Computed values

- β-Si3N4(10-10) with 4.5 NH2 and 4.5 NH per nm², band of the symmetric N-H stretch of hydrogen-bonded NH2 bonded to Si (4 modes per cell) at the reacting site before the step N-H* + Hf(NMe2)4 → N-Hf(NMe2)3* + HNMe2, 1.3 nm² cell: rev-vdW-DF2 (remark: not checked against measurements) infrared intensity (per cell, field normal to the surface) 8.6 km/mol